{"compound": "Nb(110) grown on Cu₂CdGeTe₄(001)", "method": "r2SCAN+rVV10", "remark": "this method failed a lab check: work of separation", "work of separation W_sep [J m⁻²]": 2.41}
{"compound": "β-Al0.5In0.25Ga1.25O3/β-(In0.125Ga0.875)2O3 heterostructure on a (001) β-(In0.125Ga0.875)2O3 substrate", "method": "a dielectric-dependent hybrid + SOC", "remark": "this method failed a lab check: barrier for holes", "barrier height for holes going from the first layer to the second layer [eV]": 0.0855}